Formula & Symmetry & System & experiment & Theory & Theoretical smallest direct gap [eV] \\
\hline
Cd5HgSe5Te & P3m1 & - & - & HSE06 & 0.596 \\
AsGa4P2Sb & Pmm2 & +2% biaxial strain in (100), no Poisson relaxation & - & r2SCAN0 & 1.581 \\
monoclinic WO3 & P21/c & +2% uniaxial strain along [010], other dimensions held & unstrained WO3 (P21/c): smallest direct gap = 3.5 eV (direct optical gap, photoelectrochemical) & LDA & 1.242 \\
ordered Ge0.5Si0.5O2 & P-421m & +2.4% biaxial strain in (001), no Poisson relaxation & - & PBEsol & 2.487 \\